Computed values

## one Cr atom on free-standing monolayer GaS with one S vacancy in the upper face
r2SCAN+rVV10 results
remark: not checked against measurements; a trap on the path costs more to leave; from below, a trap on the path costs more to leave
barrier to pass through the sheet from where it lands (from above): 2.54 eV
barrier to pass through the sheet from where it lands (from below): 1.72 eV

## In3 cluster on Al(111), most stable three-dimensional or standing geometry
r2SCAN+rVV10 results
shortest In-In distance within the cluster: 2.99 Å
shortest distance to a surface Al atom: 2.83 Å
net Hirshfeld spin moment on the cluster: 0.0 μB
adhesion energy against the free cluster frozen in this shape (positive if bound): 3.82 eV

## w-GaN:Y with Y at 33.3% of cation sites, (0001) film, +2% biaxial strain, one Ga32Y16N48 SQS, single-domain
r2SCAN+rVV10 results
remark: not checked against measurements
elastic constant C11: 222 GPa
elastic constant C12: 117 GPa
elastic constant C13: 108 GPa
elastic constant C33: 203 GPa
elastic constant C44: 73 GPa

## 2×1-reconstructed Si(100) with both atoms of each dimer terminated by one H apiece, reaction Si-H* + Ru(cymene)(chd) → Si-Ru(cymene)(chd·H)* (Ru(cymene)(chd) = (1,3-cyclohexadiene)(p-cymene)ruthenium), 1.18 nm² supercell
r2SCAN+rVV10 results
remark: the path runs on past a lower product
length of the new H-C bond in the product: 1.23 Å
length of the new Ru-Si bond in the product: 2.44 Å